Compound	Case	Method	Remark	Charge state with minimum formation energy at the Al0.25Ga0.75N VBM [e]	Charge state with the lowest formation energy for EF at the CBM of Al0.25Ga0.75N [e]
H_i near the Al2O3/Al0.25Ga0.75N(0001) interface	Ga-face (0001) Al0.25Ga0.75N against a-Al2O3, interface 1, 3.8 Å into the amorphous side, neighbours 1 O (charge +1) or 2 Al (charge -1)	DFT (r2SCAN)	one site in one model; shallow levels aren't counted; its depth differs with its charge	1	-1
near-interface V_N, Si3N4 on the polar faces of Al0.25Ga0.75N	3.4 Å into the amorphous Si3N4 from interface 1, the metal face, (0001), of Al0.25Ga0.75N against Si3N4, at a site bonded to 3 Si	HISS	one site in one model; shallow levels aren't counted; includes a wider rearrangement of the stack	1	-1
interstitial H near the interface of SiO2 on the polar faces of Al0.25Ga0.75N	4.8 Å into the Al0.25Ga0.75N from interface 2, the N face, (000-1), of Al0.25Ga0.75N against SiO2, bonded to 1 N at charge +1, bonded to 2 Al + 1 Ga at charge -1	HISS	one site in one model; shallow levels aren't counted	1	-1